bare Co(0001), surface Co atom (bonded to 9 Co, and to 2 C of the adsorbate; 0.2 Å above the adsorbate-free surface's top heavy atom) beside reacted AlEt3 (split into C4H10Al (on Co) and C2H5 (on Co)), coverage 1.19 per nm²
functional: PBEsol ΔSCF on r2SCAN+rVV10 geometries
remark: its lab check passed, but had no case like this; its calibration, in a metal, may not carry over; other products may be lower; about the mean of a spin-split line
cobalt 2p3/2 electron binding energy below the Fermi level after calibration against a single experimental peak: 778.21 eV

clean CoSi2(111) with the surface stacking sequence Si/Co/Si, surface Co atom (bonded to 7 Si, and to Se of the adsorbate; 0.5 Å below the adsorbate-free surface's top heavy atom) beside reacted H2Se (split into HSe (on Co and Si) and H (on Co)), coverage 0.91 per nm²
functional: PBEsol ΔSCF on r2SCAN+rVV10 geometries
remark: its lab check passed, but had no case like this; its calibration, in a metal, may not carry over; other products may be lower
cobalt 2p3/2 electron binding energy below the Fermi level after calibration against a single experimental peak: 778.40 eV

bare Cu(111), Co atom (bonded to 7 C, and to Cu of the surface) of intact adsorbed CoCp(CO)2, coverage 1.14 per nm²
functional: RPBE ΔSCF on r2SCAN+rVV10 geometries
remark: its lab check passed, but had no case like this; its calibration, in a metal, may not carry over; less sure for a transition metal in a compound
cobalt 2p3/2 electron binding energy below the Fermi level after calibration against a single experimental peak: 779.12 eV

pristine Ir(111), Co atom (in C6H5CoO; bonded to 6 C, and to 3 Ir of the surface) of the adsorbed product of the step CoCp(CO)2 → Co(C5H5)(CO)* + CO*, coverage 0.98 per nm²
functional: PBEsol ΔSCF on r2SCAN+rVV10 geometries
remark: its lab check passed, but had no case like this; its calibration, in a metal, may not carry over; the product may have lower forms; less sure for a transition metal in a compound
cobalt 2p3/2 electron binding energy below the Fermi level after calibration against a single experimental peak: 778.71 eV

bare NiAl(110) surface, Co atom (bonded to 7 C, and to Al of the surface) of intact adsorbed CoCp(CO)2, coverage 1.08 per nm²
functional: r2SCAN ΔSCF on r2SCAN+rVV10 geometries
remark: its lab check passed, but had no case like this; its calibration, in a metal, may not carry over; less sure for a transition metal in a compound
cobalt 2p3/2 electron binding energy below the Fermi level after calibration against a single experimental peak: 779.05 eV

bare NiSi (010) substrate (Pnma axes, b < a, c), Co atom (bonded to 4 C, and to 2 Si and 2 Ni of the surface) of intact adsorbed CoCp(CO)2, coverage 0.89 per nm²
functional: PBEsol ΔSCF on r2SCAN+rVV10 geometries
remark: its lab check passed, but had no case like this; the thin slab distorts; the surface is metastable, as it has a lower form; partly dissociated, with a bond stretched by over 18%; its calibration, in a metal, may not carry over; a bond of the surface opens; less sure for a transition metal in a compound
cobalt 2p3/2 electron binding energy below the Fermi level after calibration against a single experimental peak: 778.83 eV

bare non-crystalline InGaZnO4, Co atom (bonded to 7 C, and to Ga of the surface) of intact adsorbed CoCp(CO)2, coverage 0.86 per nm²
functional: HSE06 ΔSCF on r2SCAN+rVV10 geometries
remark: its lab check passed, but had no case like this; one small patch, and a learned potential made the glass; its calibration, in a metal, may not carry over; a bond of the surface opens; less sure for a transition metal in a compound
Co 2p3/2 core ionization energy (relative to the vacuum level of the surface with no adsorbate, calibrated using one experimental peak): 786.68 eV

bare Mo(110), Co atom (in C6H5CoO; bonded to 6 C, and to 2 Mo of the surface) of the adsorbed product of the step CoCp(CO)2 → Co(C5H5)(CO)* + CO*, coverage 0.89 per nm²
functional: r2SCAN ΔSCF on r2SCAN+rVV10 geometries
remark: its lab check passed, but had no case like this; its calibration, in a metal, may not carry over; the product may have lower forms; less sure for a transition metal in a compound
cobalt 2p3/2 electron binding energy below the Fermi level after calibration against a single experimental peak: 778.83 eV

bare Rh(111), Co atom (bonded to 7 C, and to Rh of the surface) of intact adsorbed CoCp(CO)2, coverage 1.01 per nm²
functional: PBEsol ΔSCF on r2SCAN+rVV10 geometries
remark: its lab check passed, but had no case like this; its calibration, in a metal, may not carry over; at best metastable, as a reacted form is lower; less sure for a transition metal in a compound
cobalt 2p3/2 electron binding energy below the Fermi level after calibration against a single experimental peak: 778.81 eV